Calculations on Cd2Al2S5 in P-4 with r²SCAN+rVV10 yield a magnetic moment per atom of 0.00 μ_B/atom.